C on O's site near the interface of amorphous SiO₂ on amorphous InGaZnO₄ (model 2) (3.4 Å into the amorphous InGaZnO4 from interface 2) was studied in HISS (remark: one site in one model; a metastable level in HSE06; the defect moves or rebonds away from this site; includes a wider rearrangement of the stack; an unsure charge correction; its depth differs with its charge; the same calculation in HSE06 missed its lab check), where its trap energy ET − EV for the +5/+4 transition, with respect to the a-InGaZnO₄ valence band equals 1.50 eV.
F in place of O at the 180° domain wall on (100) in tetragonal BaTiO3 (with a and b clamped to SrTiO3, charge +1, defect at (0.5, 0.5, 0) of the non-polar parent's cell, one defect per 65 Å² of wall, wall moving held flat) was studied in HSE06 on r2SCAN+rVV10 geometries (remark: not checked against measurements; the defect partly reverses its neighbours; uncorrected for its images' field, which can attract the wall; may not be converged with the cell's length), where its barrier to the wall stepping through the defect in the more favorable direction equals 0.212 eV, its barrier to the wall stepping through the defect in the less favourable direction equals 0.212 eV, its ΔE_barrier for the DW to pass the defect, overall, easier direction equals 0.468 eV and its highest overall energy barrier for domain-wall motion past the defect in the harder direction equals 0.468 eV.